DFT results

monoclinic MnMgRbCl6 (No. 5), (100) surface, 13.0-Å-thick slab | HSEsol | highest spin moment of any atom: 3.848 Bohr magnetons
trigonal FeBaS2O8 (No. 147) | r²SCAN | highest spin moment of any atom: 3.593 Bohr magnetons
monoclinic MnCuNaSe2 (No. 8) | LDA | highest spin moment of any atom: 4.084 Bohr magnetons
MnO (R-3m), under -3.6% of biaxial strain in the (0001) plane | r²SCAN | highest spin moment of any atom: 4.416 Bohr magnetons [measured: unstrained MnO (NaCl type, rhombohedrally distorted, R-3m): ordered moment = 4.7 μB (for Mn)]